Computed values

Formula  Space group  Method  Result
orthorhombic GaCo3Zr3  Cmcm  DFT-r2SCAN  interband imaginary permittivity ε″ at 3 eV 15; interband imaginary permittivity ε″ at 5 eV 9.1
TiNi4Rh  F-43m  DFT-r2SCAN  interband imaginary permittivity ε″ at 0.5 eV 103; interband imaginary permittivity ε″ at 0.75 eV 104; interband imaginary permittivity ε″ at 1 eV 62; interband imaginary permittivity ε″ at 1.25 eV 44; interband imaginary permittivity ε″ at 1.5 eV 41; interband imaginary permittivity ε″ at 2 eV 33
tetragonal Cu2AsTe4  P-42m  r2SCAN+rVV10  interband imaginary permittivity ε″ at 0.5 eV 48; interband imaginary permittivity ε″ at 0.75 eV 27; interband imaginary permittivity ε″ at 1 eV 19; interband imaginary permittivity ε″ at 1.25 eV 12; interband imaginary permittivity ε″ at 1.5 eV 7.9; interband imaginary permittivity ε″ at 2 eV 10
monoclinic RuMg2Si2  C2/m  DFT-r2SCAN  interband imaginary permittivity ε″ at 0.5 eV 72; interband imaginary permittivity ε″ at 0.75 eV 40; interband imaginary permittivity ε″ at 1 eV 25; interband imaginary permittivity ε″ at 1.25 eV 20; interband imaginary permittivity ε″ at 1.5 eV 17; interband imaginary permittivity ε″ at 2 eV 15
cubic Ir4Sc11  Fm-3m  DFT-r2SCAN  interband imaginary permittivity ε″ at 0.5 eV 33; interband imaginary permittivity ε″ at 0.75 eV 38; interband imaginary permittivity ε″ at 1 eV 18; interband imaginary permittivity ε″ at 1.25 eV 16; interband imaginary permittivity ε″ at 1.5 eV 16; interband imaginary permittivity ε″ at 2 eV 17
orthorhombic WTaB2  Pmc21  DFT-r2SCAN  interband imaginary permittivity ε″ at 3 eV 16; interband imaginary permittivity ε″ at 5 eV 12
rhombohedral Au2IrMg4  R-3m  DFT-r2SCAN  interband imaginary permittivity ε″ at 0.5 eV 38; interband imaginary permittivity ε″ at 0.75 eV 29; interband imaginary permittivity ε″ at 1 eV 24; interband imaginary permittivity ε″ at 1.25 eV 18; interband imaginary permittivity ε″ at 1.5 eV 19; interband imaginary permittivity ε″ at 2 eV 20
La3Co2In3  C2/m  DFT-r2SCAN  interband imaginary permittivity ε″ at 0.5 eV 57; interband imaginary permittivity ε″ at 0.75 eV 44; interband imaginary permittivity ε″ at 1 eV 35; interband imaginary permittivity ε″ at 1.25 eV 28; interband imaginary permittivity ε″ at 1.5 eV 22; interband imaginary permittivity ε″ at 2 eV 22
tetragonal In2AuBaSi  I4mm  DFT-r2SCAN  interband imaginary permittivity ε″ at 0.5 eV 47; interband imaginary permittivity ε″ at 0.75 eV 16; interband imaginary permittivity ε″ at 1 eV 8.7; interband imaginary permittivity ε″ at 1.25 eV 14; interband imaginary permittivity ε″ at 1.5 eV 20; interband imaginary permittivity ε″ at 2 eV 27
hexagonal Al3NiCa3Ge2  P-62m  DFT-r2SCAN  interband imaginary permittivity ε″ at 3 eV 15; interband imaginary permittivity ε″ at 5 eV 5.7
La5AuTe4  I4/m  r2SCAN+rVV10  interband imaginary permittivity ε″ at 0.5 eV 42; interband imaginary permittivity ε″ at 0.75 eV 41; interband imaginary permittivity ε″ at 1 eV 28; interband imaginary permittivity ε″ at 1.25 eV 14; interband imaginary permittivity ε″ at 1.5 eV 8.7; interband imaginary permittivity ε″ at 2 eV 3.7
orthorhombic Pd2CaSb  Pnma  DFT-r2SCAN  interband imaginary permittivity ε″ at 3 eV 11; interband imaginary permittivity ε″ at 5 eV 5.4
hexagonal InNb4B2As  P-6m2  DFT-r2SCAN  interband imaginary permittivity ε″ at 0.5 eV 58; interband imaginary permittivity ε″ at 0.75 eV 41; interband imaginary permittivity ε″ at 1 eV 32; interband imaginary permittivity ε″ at 1.25 eV 29; interband imaginary permittivity ε″ at 1.5 eV 25; interband imaginary permittivity ε″ at 2 eV 18
BaSrBi4  Pm  r2SCAN+rVV10  interband imaginary permittivity ε″ at 3 eV 12; interband imaginary permittivity ε″ at 5 eV 5.5
Mg5NiZn4  P4/mmm  DFT-r2SCAN  interband imaginary permittivity ε″ at 0.5 eV 133; interband imaginary permittivity ε″ at 0.75 eV 87; interband imaginary permittivity ε″ at 1 eV 58; interband imaginary permittivity ε″ at 1.25 eV 47; interband imaginary permittivity ε″ at 1.5 eV 26; interband imaginary permittivity ε″ at 2 eV 16
monoclinic PdCa2Si  P21/m  DFT-r2SCAN  interband imaginary permittivity ε″ at 0.5 eV 17; interband imaginary permittivity ε″ at 0.75 eV 18; interband imaginary permittivity ε″ at 1 eV 16; interband imaginary permittivity ε″ at 1.25 eV 27; interband imaginary permittivity ε″ at 1.5 eV 21; interband imaginary permittivity ε″ at 2 eV 13
orthorhombic Ga3Au9Ca2  C222  DFT-r2SCAN  interband imaginary permittivity ε″ at 0.5 eV 139; interband imaginary permittivity ε″ at 0.75 eV 88; interband imaginary permittivity ε″ at 1 eV 54; interband imaginary permittivity ε″ at 1.25 eV 33; interband imaginary permittivity ε″ at 1.5 eV 29; interband imaginary permittivity ε″ at 2 eV 15
tetragonal Al14Ru  P42/mnm  DFT-r2SCAN  interband imaginary permittivity ε″ at 3 eV 16; interband imaginary permittivity ε″ at 5 eV 4.0
CaIrB  P-6m2  DFT-r2SCAN  interband imaginary permittivity ε″ at 3 eV 17; interband imaginary permittivity ε″ at 5 eV 5.9
tetragonal AuRhCa2N  P4/mmm  DFT-r2SCAN  interband imaginary permittivity ε″ at 3 eV 5.8; interband imaginary permittivity ε″ at 5 eV 3.9
tetragonal AlRh5Ca2Si2  P4/mbm  DFT-r2SCAN  interband imaginary permittivity ε″ at 3 eV 9.3; interband imaginary permittivity ε″ at 5 eV 7.7
Sr3Pd4Zn4  I-43m  DFT-r2SCAN  interband imaginary permittivity ε″ at 3 eV 8.0; interband imaginary permittivity ε″ at 5 eV 3.9
tetragonal FeMn2Ti3  P4/mmm  DFT-r2SCAN  interband imaginary permittivity ε″ at 0.5 eV 81; interband imaginary permittivity ε″ at 0.75 eV 46; interband imaginary permittivity ε″ at 1 eV 29; interband imaginary permittivity ε″ at 1.25 eV 23; interband imaginary permittivity ε″ at 1.5 eV 19; interband imaginary permittivity ε″ at 2 eV 16
orthorhombic TiNiTe2  Cmce  r2SCAN+rVV10  interband imaginary permittivity ε″ at 0.5 eV 19; interband imaginary permittivity ε″ at 0.75 eV 21; interband imaginary permittivity ε″ at 1 eV 12; interband imaginary permittivity ε″ at 1.25 eV 13; interband imaginary permittivity ε″ at 1.5 eV 16; interband imaginary permittivity ε″ at 2 eV 14